Formula	Symmetry	System	Theory	Remark	Result
Rb2CuTaSe4	Fddd	Ta vacancy	DD-RSH-CAM	further charges may be stable	transition level ε(-/3-) measured from the VBM 3.68 eV; transition level ε(-/3-) measured down from the CBM 0.16 eV
Cu2ZrTe3	No. 12	neutral Zr vacancy defect, at the Zr-rich extreme	r2SCAN+rVV10	-	unrelaxed E_form 4.70 eV
Mg3ZnO4	No. 47	interstitial H atom	DD-RSH-CAM	-	transition level ε(+/-) measured from the VBM 5.56 eV; transition level ε(+/-) measured down from the CBM 1.23 eV
chalcopyrite-type ZnGeP2	-	Al substituting for Zn	HSE06	further charges may be stable	transition level ε(+/0) measured from the VBM 1.85 eV; transition level ε(+/0) measured down from the CBM 0.03 eV
(10-10) SrCuF6 surface	No. 166	top layer F, then 2 F and SrCu	r²SCAN	-	sphere-integrated magnetisation of the outermost copper atoms 0.38 μB
(010) Nd7S6Cl9 surface	No. 13	top layer 2 Cl, then 2 Cl and 2 Cl	r2SCAN+rVV10	4f levels left out	mean in-plane tensile surface stress 0.6 N/m
(101) FeAl3 surface	No. 136	top layer a half-occupied layer of Al, then Fe, from the bulk band edges	HSE06	-	conduction band minimum below the vacuum level 4.09 eV
(100) Fe2TiO5 surface	No. 15	top layer O, then Fe, O and TiO, from the bulk band edges	HSE06	-	ionization energy 7.51 eV